Calculated properties

Compound	Symmetry	Theory	Remark	Result
liebenbergite (Ni2SiO4)	-	r²SCAN+U	-	mean on site force constant (Ni) 200 N/m; mean on site force constant (Si) 706 N/m; mean on site force constant (O) 292 N/m
BN	Fmm2	r²SCAN and r²SCAN+rVV10	-	largest Pockels coefficient 4.20 pm/V; largest n3r 39.9 pm/V; largest n3r over the permittivity along the field 6.39 pm/V
AgZnInSe3	Cm	r²SCAN+rVV10 and r²SCAN	signs depend on the cell's orientation	piezoelectric stress coefficient (e31) -0.07 C/m²; piezoelectric stress coefficient (e32) 0.11 C/m²; piezoelectric stress coefficient (e33) -0.10 C/m²; piezoelectric stress coefficient (e35) -0.11 C/m²
Mg2GaPN4	Pmn21	r2SCAN meta-GGA	-	mean on site force constant (Mg) 201 N/m; mean on site force constant (Ga) 279 N/m; mean on site force constant (P) 690 N/m; mean on site force constant (N) 345 N/m